Calculations on the reaction SiH2Cl2(g) → SiHCl2* + H* (dissociative adsorption; SiHCl2 goes to the B atom and H to the Ge atom) at the two atoms of one dimer (bare Ge and bare B) on bare Ge(001)-2×1 surface (2.56 nm² surface cell) with r²SCAN+rVV10 (remark: the saddle covers only a later part of the step) yield a R(Si-B) in the transition-state geometry, new bond of 2.13 angstrom, a R(H-Ge) in the transition-state geometry, new bond of 2.47 angstrom, a R(Si-H) in the transition-state geometry, bond broken of 1.72 angstrom and a lower bound on the size of the imaginary frequency along the reaction coordinate at the TS of 362 cm^-1.